{"formula": "Fr₂AgI₅", "sg": "Fmmm, no. 69", "xc": "r2SCAN+rVV10", "electric field gradient Vzz at Fr [×10²¹ V/m²]": -7.54, "ηQ(Fr)": 0.89, "electric field gradient Vzz at Ag [×10²¹ V/m²]": -15.7, "ηQ(Ag)": 0.09}
{"formula": "RbNa₂InBr₆", "sg": "R3, no. 146", "xc": "r2SCAN+rVV10", "electric field gradient Vzz at Rb [×10²¹ V/m²]": 2.27, "ηQ(Rb)": 0.00, "magnitude of the Rb quadrupole coupling constant [MHz]": 7.33, "highest nuclear quadrupole resonance frequency of rubidium [MHz]": 3.66, "electric field gradient Vzz at In [×10²¹ V/m²]": -0.74, "ηQ(In)": 0.00}
{"formula": "VHP2O7", "sg": "P21", "xc": "r2SCAN+U", "electric field gradient Vzz at V [×10²¹ V/m²]": -9.07, "ηQ(V)": 0.72, "magnitude of the V quadrupole coupling constant [MHz]": 11.4, "highest nuclear quadrupole resonance frequency of vanadium [MHz]": 2.31, "electric field gradient Vzz at H [×10²¹ V/m²]": 3.11, "ηQ(H)": 0.12}
{"formula": "TiF", "sg": "R3̄m, no. 166", "xc": "r2SCAN+U+rVV10", "electric field gradient Vzz at Ti [×10²¹ V/m²]": -1.30, "ηQ(Ti)": 0.00, "magnitude of the Ti quadrupole coupling constant [MHz]": 7.78, "highest nuclear quadrupole resonance frequency of titanium [MHz]": 1.67, "electric field gradient Vzz at F [×10²¹ V/m²]": -1.63, "ηQ(F)": 0.00}
{"formula": "Sc3SnN", "sg": "Pm-3m", "xc": "r2SCAN", "electric field gradient Vzz at Sc [×10²¹ V/m²]": -7.93, "ηQ(Sc)": 0.00, "magnitude of the Sc quadrupole coupling constant [MHz]": 42.2, "highest nuclear quadrupole resonance frequency of scandium [MHz]": 9.04, "electric field gradient Vzz at Sn [×10²¹ V/m²]": 0.00, "electric field gradient Vzz at N [×10²¹ V/m²]": 0.00}
{"formula": "ordered Hf₀.₂₅Zr₀.₇₅O₂", "sg": "P1̄, no. 2", "xc": "r2SCAN", "electric field gradient Vzz at Hf [×10²¹ V/m²]": 12.6, "ηQ(Hf)": 0.12, "magnitude of the Hf quadrupole coupling constant [MHz]": 1023, "highest nuclear quadrupole resonance frequency of hafnium [MHz]": 219}
{"formula": "Fe₄RhPd₄", "sg": "I4/mmm, no. 139", "xc": "r2SCAN", "electric field gradient Vzz at Fe [×10²¹ V/m²]": -1.70, "ηQ(Fe)": 0.90, "electric field gradient Vzz at Rh [×10²¹ V/m²]": -2.71, "ηQ(Rh)": 0.00, "electric field gradient Vzz at Pd [×10²¹ V/m²]": 3.07, "ηQ(Pd)": 0.26}
{"formula": "Ca2Ir2Cu", "sg": "Immm", "xc": "r2SCAN", "electric field gradient Vzz at Ca [×10²¹ V/m²]": -3.10, "ηQ(Ca)": 0.93, "magnitude of the Ca quadrupole coupling constant [MHz]": 3.06, "highest nuclear quadrupole resonance frequency of calcium [MHz]": 0.594, "electric field gradient Vzz at Cu [×10²¹ V/m²]": -4.65, "ηQ(Cu)": 0.43}
{"formula": "Ba2Ir3AgSn4", "sg": "P-4m2", "xc": "r2SCAN", "electric field gradient Vzz at Ba [×10²¹ V/m²]": 4.03, "ηQ(Ba)": 0.70, "magnitude of the Ba quadrupole coupling constant [MHz]": 23.0, "highest nuclear quadrupole resonance frequency of barium [MHz]": 12.4, "electric field gradient Vzz at Ag [×10²¹ V/m²]": 7.23, "ηQ(Ag)": 0.00}
{"formula": "AcGaHfO₅", "sg": "C2/c, no. 15", "xc": "r2SCAN", "electric field gradient Vzz at Hf [×10²¹ V/m²]": -28.9, "ηQ(Hf)": 0.26, "magnitude of the Hf quadrupole coupling constant [MHz]": 2352, "highest nuclear quadrupole resonance frequency of hafnium [MHz]": 500}
{"formula": "NaI·2H₂O", "sg": "P1̄, no. 2", "xc": "r2SCAN+rVV10", "electric field gradient Vzz at Na [×10²¹ V/m²]": -0.81, "ηQ(Na)": 0.23, "magnitude of the Na quadrupole coupling constant [MHz]": 2.04, "highest nuclear quadrupole resonance frequency of sodium [MHz]": 1.03, "electric field gradient Vzz at I [×10²¹ V/m²]": 4.06, "ηQ(I)": 0.63}
{"formula": "K2TlCuBr4", "sg": "Cmcm", "xc": "r2SCAN+rVV10", "electric field gradient Vzz at Cu [×10²¹ V/m²]": -0.99, "ηQ(Cu)": 0.20, "magnitude of the Cu quadrupole coupling constant [MHz]": 5.28, "highest nuclear quadrupole resonance frequency of copper [MHz]": 2.66}
{"formula": "NbCrIr6", "sg": "P-6m2", "xc": "r2SCAN", "electric field gradient Vzz at Nb [×10²¹ V/m²]": -2.94, "ηQ(Nb)": 0.00, "magnitude of the Nb quadrupole coupling constant [MHz]": 22.8, "highest nuclear quadrupole resonance frequency of niobium [MHz]": 3.79, "electric field gradient Vzz at Cr [×10²¹ V/m²]": -0.87, "ηQ(Cr)": 0.00}
{"formula": "Cs₂NaRhH₆", "sg": "P3̄m1, no. 164", "xc": "r2SCAN", "electric field gradient Vzz at Cs [×10²¹ V/m²]": 10.7, "ηQ(Cs)": 0.00, "magnitude of the Cs quadrupole coupling constant [MHz]": 0.884, "highest nuclear quadrupole resonance frequency of cesium [MHz]": 0.190, "electric field gradient Vzz at Na [×10²¹ V/m²]": -3.57, "ηQ(Na)": 0.00}
{"formula": "YSc₄Pd₅", "sg": "P4/mmm, no. 123", "xc": "r2SCAN", "electric field gradient Vzz at Y [×10²¹ V/m²]": -5.88, "ηQ(Y)": 0.00}
{"formula": "Mg₂Ru₂Ge", "sg": "P4/mbm, no. 127", "xc": "r2SCAN", "electric field gradient Vzz at Mg [×10²¹ V/m²]": 2.30, "ηQ(Mg)": 0.57, "magnitude of the Mg quadrupole coupling constant [MHz]": 11.1, "highest nuclear quadrupole resonance frequency of magnesium [MHz]": 3.14, "electric field gradient Vzz at Ru [×10²¹ V/m²]": 2.88, "ηQ(Ru)": 0.96}